At the GGA-PBEsol level, PdPtSi [#62] shows a formation enthalpy of -0.78 eV/atom.